Simulation summary

We ran PBE on a (001)-oriented surface of In2YN3 in Immm, no. 71 (film 19.9 angstroms in thickness) and found that its average nearest-neighbor distance is 2.318 Å, its film thickness t from the outermost nuclear positions is 18.24 Å and its shortest interatomic distance is 2.258 Å.
We ran PBEsol on a (0001)-oriented surface of β-Sn3N4 in P63/m, no. 176 (film 6.9 angstroms in thickness) and found that its average nearest-neighbor distance is 2.057 Å, its film thickness t from the outermost nuclear positions is 7.332 Å and its shortest interatomic distance is 2.041 Å.
When a two-dimensional structure of BiAsSe2Te in R3m, no. 160 (N = 2 layers) is calculated with PBE+D3(BJ), the average nearest-neighbor distance is 2.803 Å, the distance between the outermost atomic planes is 16.52 Å and the mean interlayer d-spacing is 9.482 Å.
We ran PBE on the (0001) surface of WPb2 in P6222 (12.7 Å film) and found that its average nearest-neighbor distance is 2.891 Å, its film thickness t from the outermost nuclear positions is 10.72 Å and its shortest interatomic distance is 2.716 Å.
When a two-dimensional structure of Fe2PCl in P4mm, no. 99 (N = 4 layers) is calculated with rev-vdW-DF2 (remark: doubtful), the average nearest-neighbor distance is 2.186 Å, the distance between the outermost atomic planes is 17.48 Å and the mean interlayer d-spacing is 5.000 Å.
We ran PBEsol on a (110)-oriented surface of CsCl-type RbBr in Pm-3m, no. 221 (film 17.3 angstroms in thickness) and found that its average nearest-neighbor distance is 3.499 Å, its film thickness t from the outermost nuclear positions is 14.38 Å and its shortest interatomic distance is 3.467 Å.
We ran PBE on a (110)-oriented surface of Ti2SiGe in P2/m, no. 10 (film 9.1 angstroms in thickness) and found that its average nearest-neighbor distance is 2.589 Å, its film thickness t from the outermost nuclear positions is 7.454 Å and its shortest interatomic distance is 2.538 Å.
We ran LDA on a (010)-cut slab of TiSi2 (thickness ≈ 8 Å, Ge substituted for the outermost Si) and found that its average nearest-neighbor distance is 2.492 Å, its distance between the outermost atomic planes is 7.333 Å and its nearest-neighbour separation between a substitutional atom and the host film is 2.512 Å.
When a (110)-cut slab of AlIr (thickness ≈ 11 Å, Zr substituted for the outermost Al) is calculated with PBEsol, the average nearest-neighbor distance is 2.576 Å, the distance between the outermost atomic planes is 9.277 Å and the nearest-neighbour separation between a substitutional atom and the host film is 2.631 Å.
We ran PBEsol on a (0001)-oriented surface of AlMoSi in P3212, no. 153 (film 8.8 angstroms in thickness) and found that its average nearest-neighbor distance is 2.544 Å, its film thickness t from the outermost nuclear positions is 6.706 Å and its shortest interatomic distance is 2.488 Å.
When a (100)-oriented surface of AlBP2 in C2/m, no. 12 (film 5.9 angstroms in thickness) is calculated with PBEsol, the average nearest-neighbor distance is 2.000 Å, the film thickness t from the outermost nuclear positions is 3.527 Å and the shortest interatomic distance is 1.881 Å.
When a (110)-oriented surface of WGeSi in I4mm, no. 107 (film 7.0 angstroms in thickness) is calculated with PBE, the average nearest-neighbor distance is 2.551 Å, the film thickness t from the outermost nuclear positions is 5.125 Å and the shortest interatomic distance is 2.498 Å.